DFT results

| Formula | Symmetry | System | Functional | Remark | Result |
|---|---|---|---|---|---|
| GaAl2WHf2 | C2/m, no. 12 | sheared by +2.25% between the [001] and [010] axes | HSE | - | DOS near EF (about ±0.2 eV) 0.437 states/eV per atom; energy relative to the unstrained structure 2.686 meV/atom; σ_shear 2.212 GPa |
| caesium lead iodide | Cmcm, no. 63 | (001)-plane biaxial strain: +1.6% | mTASK | - | calculated direct band gap 3.865 eV |
| Al2SSe2 | P-3m1, no. 164 | - | TM | - | calculated energy band gap 0.71 eV |
| Cr2Mo3 | P4/mmm, no. 123 | - | BEEF-vdW | doubtful: it includes the strain energy of another functional's geometry | formation energy 0.09 eV per atom |
| ordered Hg0.25Cd0.75S0.75Te0.25 | R3m, no. 160 | - | B3PW91 | - | calculated energy band gap 0.56 eV |
| Sc2Ru3Co | R-3m | -1% uniaxial strain along [0001] | LDA | - | V/N 14.6 A^3/atom |
| Nb3S5Se | P3m1, no. 156 | - | rev-vdW-DF2 | - | DOS near EF (about ±0.2 eV) 0.942 states/eV per atom |
| ScLuCs2Te4 | R-3m, no. 166 | - | HSE | - | lattice parameter a 4.414 angstrom; unit cell dimension c 53.01 angstrom; ρ 5.548 g/cm^3; average nearest-neighbor distance ⟨dNN⟩ 3.210 angstrom |